| formula | space group | theory | result |
|---|---|---|---|
| orthorhombic KTa2S4 | Pmm2 | r2SCAN+rVV10 | net spin moment 0.0 μB/atom |
| monoclinic YBr4O(ClO2) | Pc | r2SCAN+rVV10 | net spin moment 0.0 μB/atom |
| delafossite AuAlO2 | R-3m | r2SCAN | net spin moment 0.0 μB/atom |
| BaGaN | P4/nmm | r2SCAN+rVV10 | formation energy from the elements -0.6 eV atom⁻¹ |